Calculated properties

fourfold vacancy beside Ti and Sc in HfO2 at Δμ(O) = −4.5 eV was studied in VASP (PBEsol, Makov-Payne) (remark: Fermi level 2 eV below the conduction edge), where its energy cost of forming the defect equals 1.67 eV.
fourfold Cl beside Ti and Mg in Y2O3 at Δμ(O) = −4 eV was studied in our DFT code (r2SCAN, Freysoldt) (remark: Fermi level 2 eV below the conduction edge), where its energy cost of forming the defect equals 0.290 eV.
Within HSE06 hybrid DFT, three-coordinated O vacancy next to the Sc dopant in ZrO2 (Δμ(O) = −3.5 eV) (remark: Fermi level 2 eV below the conduction edge) is found to have an energy cost of forming the defect of 1.50 eV.